Ce1 O3 Y1 [Pnma, #62]
functional: DFT-r2SCAN
formation energy: -3.72 eV/atom

Br1 C2 Cl1 S1 Sc4 [P6_3mc, #186]
functional: DFT-r2SCAN
formation energy: -1.61 eV/atom